First-principles data

gaseous Cr(CO)4(SMe2), name: tetracarbonyl(dimethyl sulfide)chromium | ωB97M-V//ωB97X-D3(BJ) | Cr 3d character of the orbital vacated on vertical ionization: 70 % | O 2p character of the orbital vacated on vertical ionization: 15 % | C 2p character of the orbital vacated on vertical ionization: 11 % | hole-orbital RMS radius (vertical ionisation): 1.6 Å